First-principles data

Zn2Si2As3P (space group C2) / r2SCAN / elastic modulus c46: 0.9 GPa
C6H5O3PSn (space group Cc) / r2SCAN+rVV10 and r2SCAN / elastic modulus c44: 11.9 GPa / elastic modulus c55: 17.1 GPa / elastic modulus c66: 11.0 GPa / elastic modulus c15: 5.4 GPa / elastic modulus c25: 1.9 GPa / elastic modulus c35: 4.2 GPa
HfAuIn (space group #216) / r2SCAN / elastic modulus c11: 187 GPa / elastic modulus c12: 95.1 GPa / elastic modulus c44: 71.4 GPa
Ba4SnTe5 (space group I4) / r2SCAN+rVV10 and r2SCAN / elastic modulus c11: 72.8 GPa / elastic modulus c12: 17.1 GPa / elastic modulus c13: 8.1 GPa / elastic modulus c33: 74.9 GPa / elastic modulus c44: 9.6 GPa / elastic modulus c66: 20.3 GPa
aluminium selenide (Al2Se3) (space group #9) / r2SCAN / elastic modulus c44: 23.1 GPa / elastic modulus c55: 22.0 GPa / elastic modulus c66: 20.5 GPa / elastic modulus c15: -3.2 GPa / elastic modulus c25: -0.9 GPa / elastic modulus c35: -5.4 GPa
Ag2Al2Te3S (space group C2) / r2SCAN+rVV10 and r2SCAN / elastic modulus c44: 21.5 GPa / elastic modulus c55: 14.9 GPa / elastic modulus c66: 26.6 GPa / elastic modulus c15: -8.8 GPa / elastic modulus c25: 1.9 GPa / elastic modulus c35: 3.2 GPa
LiSr3Be3(BO3)3F4 (space group #160) / r2SCAN / elastic modulus c11: 142 GPa / elastic modulus c12: 60.7 GPa / elastic modulus c13: 44.7 GPa / elastic modulus c33: 93.9 GPa / elastic modulus c44: 31.4 GPa / elastic modulus c14: 12.4 GPa
BaCoF4 (space group #9) / PBEsol+U / elastic modulus c44: 14.4 GPa / elastic modulus c55: 38.1 GPa / elastic modulus c66: 26.2 GPa / elastic modulus c15: 0.5 GPa / elastic modulus c25: -0.6 GPa / elastic modulus c35: 0.2 GPa
K7TaAs4 (space group #31) / r2SCAN+rVV10 and r2SCAN / elastic modulus c11: 30.5 GPa / elastic modulus c12: 17.8 GPa / elastic modulus c13: 10.5 GPa / elastic modulus c22: 39.6 GPa / elastic modulus c23: 11.7 GPa / elastic modulus c33: 30.1 GPa
Au2O(SeO3)2 (space group #32) / r2SCAN+rVV10 and r2SCAN / elastic modulus c11: 73.3 GPa / elastic modulus c12: 47.2 GPa / elastic modulus c13: 16.0 GPa / elastic modulus c22: 133 GPa / elastic modulus c23: 34.7 GPa / elastic modulus c33: 48.0 GPa
Na2CdGe2S6 (space group Cc) / r2SCAN / elastic modulus c46: 2.6 GPa
Zn3BeTe4 (space group #215) / r2SCAN+rVV10 and r2SCAN / elastic modulus c11: 79.5 GPa / elastic modulus c12: 41.8 GPa / elastic modulus c44: 37.3 GPa
Ag2BeSiTe4 (space group #82) / r2SCAN+rVV10 and r2SCAN / elastic modulus c11: 73.6 GPa / elastic modulus c12: 42.9 GPa / elastic modulus c13: 45.1 GPa / elastic modulus c33: 63.6 GPa / elastic modulus c44: 25.4 GPa / elastic modulus c66: 27.8 GPa
MgCdS2 (space group #160) / r2SCAN / elastic modulus c11: 91.5 GPa / elastic modulus c12: 47.1 GPa / elastic modulus c13: 41.0 GPa / elastic modulus c33: 97.9 GPa / elastic modulus c44: 16.2 GPa / elastic modulus c14: -8.5 GPa
huntite-type yttrium chromium borate / r2SCAN+U and HSE06 / elastic modulus c11: 383 GPa / elastic modulus c12: 177 GPa / elastic modulus c13: 117 GPa / elastic modulus c33: 234 GPa / elastic modulus c44: 67.7 GPa / elastic modulus c14: 42.9 GPa
InB5O8(OH)2 (space group #5) / r2SCAN / elastic modulus c44: 98.3 GPa / elastic modulus c55: 108 GPa / elastic modulus c66: 105 GPa / elastic modulus c15: -7.6 GPa / elastic modulus c25: -18.8 GPa / elastic modulus c35: -8.3 GPa